First-principles data

hexagonal lanthanum sesquioxide (P-3m1, trigonal) by LAK (remark: doubtful) => orientationally averaged effective hole mass (harmonic average) 2.149 m_e